Relaxed structures from a DFT study of the C vacancy at the Frank partial of interstitial type in C (Fd-3m)

They can include metastable forms and reference structures, such as a clean host or a free molecule. Learned potentials proposed many of the starting structures, and made any amorphous part.

The defect in the dipole's cell (C623, charge -2), relaxed in r2SCAN:
623
Lattice="13.1884 -13.3421 0.0001 13.2961 13.3421 0.0001 0 0 10.0687" pbc="T T T"
C 16.673 -8.158 0.001
C 16.703 -6.633 0.023
C 12.286 -6.46 0.007
C 18.185 -6.264 0.042
C 9.33 -6.068 0.003
C 13.764 -5.959 0.019
C 9.316 -4.503 0.027
C 13.781 -4.416 0.042
C 19.699 -4.369 0.036
C 10.797 -3.914 0.043
C 18.277 1.934 0.043
C 15.321 3.928 0.039
C 12.34 4.424 0.045
C 16.798 4.524 0.021
C 12.347 5.965 0.02
C 16.778 6.087 0
C 7.925 6.243 0.046
C 13.823 6.47 0.006
C 9.405 6.623 0.028
C 9.43 8.152 0.006
C 18.215 -4.708 0.052
C 15.278 -3.948 0.055
C 19.734 -2.811 0.083
C 15.311 -2.376 0.08
C 10.791 -2.344 0.073
C 7.784 -1.941 0.082
C 16.818 -1.902 0.101
C 12.302 -1.815 0.078
C 12.313 -0.249 0.104
C 16.773 -0.245 0.126
C 13.82 0.259 0.098
C 13.829 1.826 0.077
C 9.323 1.919 0.122
C 10.826 2.388 0.091
C 15.336 2.358 0.067
C 6.369 2.738 0.089
C 10.845 3.952 0.062
C 6.424 4.317 0.068
C 7.9 4.683 0.064
C 9.332 0.305 0.186
C 18.139 0.325 0.187
C 7.854 -0.167 0.291
C 5.326 -0.902 1.01
C 3.87 -0.722 1.076
C 3.861 0.713 1.098
C 22.142 0.725 1.133
C 20.648 0.892 1.089
C 2.525 1.258 1.149
C 12.981 -12.577 1.169
C 15.844 -10.586 1.208
C 11.576 -10.53 1.201
C 13 -10.009 1.211
C 8.628 -8.695 1.226
C 13.011 -8.494 1.236
C 10.088 -8.066 1.237
C 14.473 -8.014 1.248
C 7.136 -6.299 1.243
C 7.117 -4.744 1.245
C 4.116 -3.133 1.192
C 21.939 -3.113 1.234
C 23.427 -2.752 1.217
C 5.547 -2.388 1.183
C 23.517 -1.247 1.177
C 22.153 -0.705 1.151
C 24.893 1.275 1.168
C 20.523 2.405 1.197
C 4.153 3.112 1.225
C 21.97 3.145 1.204
C 18.993 4.769 1.247
C 18.973 6.322 1.242
C 16.013 8.081 1.232
C 13.088 8.501 1.236
C 17.47 8.712 1.22
C 13.089 10.016 1.21
C 14.511 10.538 1.195
C 14.477 12.073 1.159
C 13.092 12.584 1.17
C 17.393 -8.73 1.258
C 18.913 -6.86 1.305
C 10.074 -6.534 1.258
C 14.495 -6.492 1.272
C 15.978 -6.062 1.285
C 11.546 -5.961 1.271
C 20.414 -4.957 1.299
C 16.01 -4.514 1.305
C 11.545 -4.414 1.295
C 17.493 -4.098 1.316
C 8.569 -4.032 1.289
C 13.041 -3.891 1.306
C 17.596 -2.501 1.332
C 8.539 -2.416 1.329
C 13.054 -2.336 1.33
C 19.102 -2.248 1.325
C 10.042 -1.83 1.343
C 14.572 -1.836 1.34
C 16.096 1.843 1.34
C 13.082 2.346 1.332
C 17.592 2.433 1.319
C 13.084 3.901 1.307
C 17.546 4.049 1.285
C 8.622 4.087 1.333
C 14.576 4.427 1.293
C 10.111 4.507 1.316
C 5.697 4.93 1.305
C 14.566 5.974 1.269
C 10.131 6.057 1.291
C 11.614 6.494 1.275
C 16.035 6.551 1.254
C 7.2 6.839 1.306
C 11.628 8.017 1.251
C 8.709 8.723 1.263
C 14.579 -0.265 1.367
C 10.068 -0.235 1.406
C 16.091 0.248 1.381
C 11.569 0.275 1.373
C 11.572 1.847 1.35
C 7.086 2.091 1.42
C 8.586 2.496 1.371
C 7.121 0.433 1.664
C 5.729 -0.067 2.158
C 20.222 0.181 2.342
C 4.631 1.046 2.345
C 13.661 -12.065 2.428
C 3.35 -2.728 2.438
C 3.242 -1.242 2.366
C 21.375 -1.04 2.414
C 1.85 -0.753 2.403
C 24.226 -0.748 2.422
C 1.845 0.755 2.41
C 24.225 0.762 2.412
C 22.833 1.252 2.39
C 12.414 12.073 2.43
C 13.705 -10.527 2.464
C 10.857 -10.032 2.465
C 15.15 -10.048 2.473
C 10.834 -8.527 2.49
C 15.191 -8.549 2.501
C 16.674 -8.156 2.519
C 12.285 -7.985 2.5
C 7.871 -6.733 2.503
C 16.705 -6.63 2.541
C 12.288 -6.458 2.524
C 9.332 -6.066 2.521
C 13.768 -5.956 2.535
C 9.317 -4.502 2.543
C 6.381 -4.315 2.492
C 6.321 -2.758 2.478
C 21.227 -2.526 2.494
C 4.861 2.517 2.477
C 22.739 2.742 2.45
C 19.792 2.809 2.496
C 19.734 4.35 2.499
C 16.803 4.522 2.539
C 21.188 5.075 2.493
C 12.347 5.965 2.537
C 16.78 6.087 2.517
C 13.823 6.47 2.523
C 9.405 6.624 2.546
C 18.241 6.759 2.501
C 13.817 7.996 2.499
C 9.429 8.153 2.523
C 18.215 8.294 2.486
C 15.266 8.541 2.485
C 10.909 8.551 2.505
C 15.235 10.044 2.458
C 10.94 10.053 2.478
C 12.383 10.534 2.464
C 18.187 -6.259 2.561
C 18.218 -4.698 2.573
C 13.786 -4.413 2.558
C 19.697 -4.352 2.589
C 10.799 -3.913 2.559
C 15.288 -3.944 2.567
C 19.74 -2.778 2.554
C 15.331 -2.373 2.587
C 10.792 -2.344 2.59
C 7.784 -1.941 2.599
C 16.87 -1.904 2.593
C 12.306 -1.815 2.593
C 16.928 -0.309 2.616
C 12.319 -0.25 2.62
C 13.833 0.257 2.613
C 13.836 1.824 2.593
C 9.323 1.919 2.639
C 18.401 1.982 2.602
C 10.827 2.387 2.608
C 15.347 2.355 2.582
C 6.369 2.738 2.607
C 15.326 3.927 2.556
C 10.845 3.952 2.579
C 6.424 4.317 2.586
C 12.341 4.424 2.561
C 7.9 4.683 2.583
C 7.925 6.244 2.566
C 9.332 0.304 2.703
C 7.854 -0.167 2.809
C 18.668 0.307 2.772
C 5.326 -0.902 3.527
C 3.87 -0.722 3.593
C 22.217 -0.702 3.644
C 3.86 0.713 3.615
C 22.239 0.739 3.631
C 20.811 0.957 3.591
C 12.985 -12.576 3.684
C 15.844 -10.585 3.725
C 11.58 -10.528 3.718
C 13.003 -10.007 3.728
C 8.639 -8.687 3.746
C 4.117 -3.133 3.709
C 23.436 -2.754 3.732
C 5.547 -2.387 3.7
C 23.554 -1.253 3.678
C 2.525 1.258 3.666
C 24.9 1.278 3.683
C 20.574 2.434 3.728
C 4.153 3.113 3.742
C 21.988 3.16 3.727
C 16.013 8.081 3.748
C 17.47 8.713 3.737
C 13.09 10.016 3.726
C 14.512 10.539 3.711
C 14.479 12.074 3.675
C 13.095 12.585 3.684
C 17.394 -8.73 3.775
C 13.013 -8.492 3.753
C 10.092 -8.062 3.755
C 14.475 -8.011 3.765
C 18.914 -6.859 3.823
C 10.076 -6.531 3.775
C 14.498 -6.488 3.789
C 7.137 -6.297 3.762
C 15.984 -6.056 3.802
C 11.548 -5.959 3.788
C 20.413 -4.955 3.822
C 7.117 -4.744 3.763
C 16.014 -4.502 3.823
C 11.546 -4.412 3.811
C 17.505 -4.088 3.837
C 8.57 -4.031 3.806
C 13.043 -3.89 3.821
C 21.942 -3.113 3.75
C 8.539 -2.416 3.846
C 13.057 -2.335 3.843
C 14.58 -1.837 3.849
C 16.113 1.841 3.841
C 13.084 2.345 3.846
C 17.603 2.442 3.839
C 13.085 3.901 3.823
C 17.55 4.056 3.803
C 14.577 4.426 3.808
C 10.111 4.507 3.833
C 18.996 4.775 3.767
C 5.697 4.931 3.823
C 14.566 5.974 3.785
C 10.131 6.057 3.808
C 18.974 6.325 3.762
C 11.614 6.494 3.791
C 16.036 6.551 3.771
C 7.201 6.839 3.828
C 11.628 8.018 3.767
C 13.088 8.501 3.752
C 8.711 8.723 3.782
C 17.559 -2.483 3.863
C 19.047 -2.086 3.904
C 10.043 -1.83 3.859
C 14.599 -0.268 3.863
C 10.069 -0.235 3.922
C 16.148 0.243 3.873
C 11.57 0.274 3.887
C 11.573 1.846 3.865
C 7.086 2.091 3.937
C 8.586 2.496 3.888
C 8.621 4.087 3.851
C 19.049 -0.384 4.204
C 7.12 0.433 4.181
C 5.728 -0.067 4.675
C 20.405 0.098 4.737
C 13.662 -12.065 4.947
C 3.242 -1.241 4.884
C 21.475 -1.032 4.901
C 1.85 -0.753 4.921
C 24.24 -0.748 4.94
C 1.845 0.756 4.928
C 24.242 0.763 4.938
C 4.63 1.046 4.862
C 22.86 1.255 4.913
C 12.422 12.072 4.949
C 13.706 -10.526 4.981
C 10.863 -10.03 4.985
C 15.151 -10.047 4.99
C 10.838 -8.525 5.008
C 15.192 -8.547 5.019
C 16.675 -8.154 5.036
C 12.287 -7.984 5.018
C 7.87 -6.734 5.021
C 12.288 -6.458 5.041
C 9.332 -6.067 5.038
C 6.38 -4.314 5.009
C 6.321 -2.758 4.996
C 3.35 -2.727 4.955
C 21.243 -2.511 5.005
C 4.861 2.516 4.994
C 22.752 2.745 4.972
C 19.792 2.791 5.012
C 19.73 4.344 5.018
C 21.189 5.073 5.011
C 16.779 6.089 5.033
C 13.823 6.471 5.039
C 18.24 6.76 5.018
C 13.817 7.997 5.015
C 9.43 8.153 5.04
C 18.215 8.295 5.004
C 15.266 8.542 5.001
C 10.911 8.551 5.022
C 15.235 10.045 4.974
C 10.944 10.052 4.995
C 12.386 10.534 4.982
C 16.706 -6.626 5.058
C 18.189 -6.255 5.078
C 13.767 -5.957 5.052
C 18.217 -4.689 5.09
C 9.317 -4.502 5.061
C 13.782 -4.415 5.075
C 19.691 -4.327 5.095
C 10.799 -3.913 5.076
C 15.28 -3.947 5.087
C 19.743 -2.739 5.108
C 15.309 -2.379 5.111
C 10.792 -2.344 5.105
C 7.784 -1.941 5.116
C 16.814 -1.914 5.134
C 12.306 -1.815 5.108
C 12.32 -0.25 5.13
C 13.838 0.257 5.122
C 13.836 1.823 5.104
C 18.339 1.973 5.118
C 10.826 2.387 5.123
C 15.346 2.352 5.095
C 6.369 2.738 5.124
C 15.325 3.926 5.07
C 10.845 3.952 5.095
C 6.424 4.317 5.103
C 12.34 4.424 5.077
C 16.801 4.525 5.055
C 7.901 4.683 5.101
C 12.347 5.965 5.054
C 7.925 6.243 5.083
C 9.406 6.623 5.063
C 16.814 -0.293 5.195
C 9.331 0.304 5.219
C 9.322 1.919 5.155
C 7.853 -0.167 5.325
C 18.278 0.179 5.323
C 5.325 -0.901 6.044
C 3.869 -0.722 6.111
C 3.86 0.713 6.133
C 22.229 0.735 6.144
C 20.777 0.916 6.078
C 12.987 -12.577 6.207
C 15.844 -10.585 6.243
C 11.581 -10.528 6.238
C 13.003 -10.007 6.247
C 4.116 -3.133 6.226
C 5.547 -2.387 6.218
C 23.567 -1.252 6.202
C 22.237 -0.703 6.164
C 2.524 1.258 6.184
C 24.903 1.277 6.207
C 20.558 2.408 6.236
C 21.985 3.15 6.242
C 13.092 10.016 6.245
C 14.513 10.539 6.229
C 14.48 12.074 6.194
C 13.097 12.585 6.205
C 8.636 -8.693 6.263
C 17.394 -8.729 6.292
C 13.013 -8.492 6.271
C 10.091 -8.064 6.272
C 14.475 -8.012 6.283
C 18.914 -6.856 6.339
C 10.075 -6.533 6.293
C 14.496 -6.489 6.306
C 7.136 -6.298 6.279
C 15.981 -6.057 6.32
C 11.547 -5.961 6.305
C 20.411 -4.939 6.337
C 7.117 -4.744 6.28
C 16.007 -4.506 6.342
C 11.544 -4.414 6.329
C 8.569 -4.032 6.323
C 13.039 -3.893 6.339
C 21.946 -3.11 6.268
C 23.44 -2.753 6.251
C 4.153 3.113 6.259
C 13.082 3.902 6.338
C 17.542 4.058 6.319
C 14.574 4.427 6.324
C 10.111 4.506 6.349
C 18.993 4.772 6.283
C 5.698 4.931 6.339
C 14.564 5.975 6.301
C 10.131 6.057 6.325
C 18.973 6.324 6.278
C 11.615 6.494 6.308
C 16.034 6.554 6.287
C 7.199 6.845 6.339
C 11.629 8.017 6.284
C 16.012 8.083 6.265
C 13.089 8.501 6.27
C 8.711 8.727 6.296
C 17.47 8.713 6.254
C 17.496 -4.092 6.357
C 17.534 -2.496 6.391
C 8.539 -2.416 6.363
C 13.049 -2.337 6.362
C 19.027 -2.096 6.443
C 10.042 -1.83 6.375
C 14.56 -1.84 6.372
C 14.565 -0.266 6.392
C 10.067 -0.235 6.437
C 16.063 0.242 6.418
C 11.567 0.275 6.402
C 11.57 1.846 6.38
C 16.083 1.844 6.366
C 13.079 2.346 6.361
C 17.58 2.442 6.358
C 8.586 2.495 6.405
C 8.622 4.085 6.367
C 7.086 2.09 6.454
C 18.983 -0.426 6.696
C 7.12 0.432 6.698
C 5.728 -0.067 7.192
C 20.361 0.075 7.222
C 3.241 -1.242 7.402
C 21.457 -1.04 7.407
C 1.849 -0.753 7.44
C 1.844 0.755 7.448
C 4.631 1.046 7.38
C 22.84 1.251 7.433
C 13.66 -12.066 7.468
C 13.705 -10.527 7.5
C 10.859 -10.033 7.503
C 15.15 -10.048 7.508
C 10.835 -8.528 7.526
C 15.191 -8.548 7.536
C 12.285 -7.986 7.536
C 7.869 -6.736 7.538
C 6.38 -4.314 7.526
C 6.321 -2.758 7.513
C 3.35 -2.727 7.473
C 21.237 -2.518 7.521
C 24.236 -0.749 7.464
C 24.23 0.761 7.458
C 4.861 2.516 7.511
C 22.743 2.74 7.49
C 19.78 2.78 7.523
C 19.728 4.338 7.531
C 21.186 5.07 7.527
C 16.775 6.091 7.548
C 18.239 6.76 7.534
C 13.817 7.996 7.533
C 18.215 8.295 7.52
C 15.266 8.541 7.519
C 10.911 8.551 7.539
C 15.234 10.044 7.493
C 10.945 10.052 7.513
C 12.386 10.534 7.5
C 12.42 12.073 7.471
C 16.674 -8.156 7.553
C 16.704 -6.628 7.575
C 12.286 -6.46 7.559
C 18.187 -6.258 7.595
C 9.331 -6.068 7.555
C 13.764 -5.959 7.57
C 18.213 -4.694 7.609
C 9.316 -4.503 7.578
C 13.778 -4.418 7.593
C 19.688 -4.332 7.613
C 15.273 -3.951 7.606
C 10.797 -3.914 7.594
C 19.733 -2.745 7.64
C 15.297 -2.385 7.632
C 10.79 -2.345 7.623
C 7.784 -1.94 7.633
C 12.299 -1.816 7.627
C 12.307 -0.249 7.648
C 13.805 0.257 7.642
C 13.821 1.826 7.622
C 18.324 1.975 7.626
C 10.826 2.387 7.641
C 15.325 2.361 7.613
C 6.369 2.738 7.64
C 15.316 3.931 7.586
C 10.845 3.952 7.612
C 6.424 4.316 7.619
C 12.34 4.424 7.595
C 16.794 4.532 7.57
C 7.901 4.682 7.614
C 12.347 5.965 7.571
C 7.925 6.242 7.596
C 13.823 6.47 7.556
C 9.406 6.623 7.579
C 9.431 8.152 7.557
C 16.796 -1.922 7.659
C 16.779 -0.3 7.72
C 9.332 0.304 7.736
C 9.323 1.919 7.673
C 7.854 -0.167 7.842
C 18.253 0.148 7.838
C 5.326 -0.902 8.561
C 3.87 -0.722 8.628
C 3.86 0.713 8.65
C 20.742 0.906 8.608
C 12.978 -12.577 8.727
C 4.116 -3.133 8.744
C 5.547 -2.387 8.735
C 23.547 -1.252 8.721
C 22.207 -0.709 8.686
C 22.196 0.727 8.664
C 2.525 1.258 8.701
C 24.887 1.275 8.728
C 14.511 10.539 8.748
C 14.476 12.074 8.714
C 13.09 12.584 8.726
C 15.844 -10.586 8.76
C 11.575 -10.53 8.756
C 13 -10.009 8.765
C 8.631 -8.696 8.779
C 17.393 -8.731 8.809
C 13.011 -8.494 8.789
C 10.088 -8.067 8.789
C 14.473 -8.014 8.8
C 10.073 -6.534 8.81
C 14.494 -6.491 8.824
C 7.135 -6.299 8.795
C 15.979 -6.06 8.838
C 11.545 -5.962 8.822
C 20.414 -4.964 8.848
C 7.117 -4.744 8.797
C 11.543 -4.415 8.846
C 8.569 -4.032 8.84
C 21.944 -3.116 8.786
C 23.435 -2.755 8.767
C 20.543 2.401 8.752
C 4.153 3.112 8.776
C 21.975 3.146 8.757
C 17.535 4.062 8.826
C 14.573 4.428 8.843
C 18.989 4.77 8.796
C 14.564 5.975 8.82
C 10.131 6.057 8.842
C 18.972 6.323 8.793
C 11.614 6.494 8.826
C 16.034 6.552 8.805
C 7.201 6.835 8.849
C 11.628 8.018 8.802
C 16.012 8.081 8.783
C 13.088 8.501 8.788
C 8.711 8.721 8.812
C 17.47 8.713 8.771
C 13.09 10.017 8.763
C 18.913 -6.862 8.855
C 16.006 -4.51 8.86
C 17.492 -4.098 8.875
C 13.037 -3.894 8.857
C 17.532 -2.5 8.912
C 8.539 -2.416 8.881
C 13.047 -2.338 8.881
C 10.042 -1.83 8.894
C 14.554 -1.84 8.891
C 14.543 -0.264 8.901
C 16.015 0.244 8.924
C 11.566 0.275 8.923
C 11.569 1.847 8.901
C 16.064 1.85 8.873
C 13.078 2.347 8.882
C 8.586 2.496 8.922
C 17.56 2.46 8.859
C 13.082 3.902 8.858
C 8.622 4.087 8.884
C 10.111 4.506 8.867
C 5.697 4.929 8.855
C 19.019 -2.113 8.976
C 10.067 -0.235 8.957
C 7.086 2.091 8.971
C 7.121 0.433 9.216
C 18.937 -0.4 9.253
C 5.729 -0.068 9.71
C 20.304 0.06 9.77
C 3.242 -1.242 9.919
C 21.415 -1.048 9.933
C 4.631 1.046 9.897
C 13.66 -12.066 9.983
C 13.704 -10.528 10.016
C 10.852 -10.037 10.019
C 15.149 -10.048 10.025
C 10.831 -8.53 10.042
C 6.38 -4.315 10.043
C 6.321 -2.758 10.03
C 3.35 -2.728 9.99
C 21.229 -2.533 10.034
C 1.85 -0.753 9.956
C 24.213 -0.749 9.986
C 1.844 0.755 9.963
C 24.206 0.759 9.98
C 22.802 1.244 9.96
C 4.861 2.516 10.029
C 22.731 2.736 10.008
C 19.766 2.776 10.032
C 19.721 4.334 10.044
C 21.183 5.068 10.042
C 18.215 8.293 10.037
C 15.266 8.541 10.037
C 15.234 10.044 10.01
C 10.94 10.054 10.032
C 12.381 10.534 10.018
C 12.407 12.073 9.991
C 15.19 -8.55 10.053
C 12.283 -7.988 10.053
C 7.868 -6.737 10.054
C 18.24 6.758 10.052
C 13.817 7.996 10.051
C 10.909 8.552 10.057
